Task: estimate the HSE06-D3(BJ)//r²SCAN+rVV10 with a ωB97M-V cluster correction result for the reaction In-O-H* + AlMe3 → In-O-AlMe2* + CH4 (next cycle's ligand exchange; following O-H* + InMe3 → O-InMe2* + CH4 and then O-InMe2* + H2O → O-InMe(OH)* + CH4 and then O-InMe(OH)* + H2O → O-In(OH)2* + CH4; the grafted In is bonded to one O and one OH of the surface) on SiO₂(101) (α-cristobalite, 4.9 single silanols/nm²) (periodic cell with a 1.63 nm² cross section) (remark: r2SCAN+rVV10 missed its lab check on barriers; the barrier counts from a state in which a bond has already changed; the starting surface has a lower form).
Answer: energy of the activated complex with the isolated reactants taken as zero -1.10 eV and reverse barrier from an intermediate 1.42 eV